DFT results

Compound  Case  Functional  Closest Nb-Mo separation at the solute atom [Å]  Bader partial charge of the Nb impurity atom [e]  V_Vor(Nb solute) [Å3]
Nb at the Σ11 (113) symmetric tilt grain boundary about [1-10] in bcc Mo  most stable site, one solute atom per 0.99 nm²  r2SCAN meta-GGA  2.70  0.90  20.2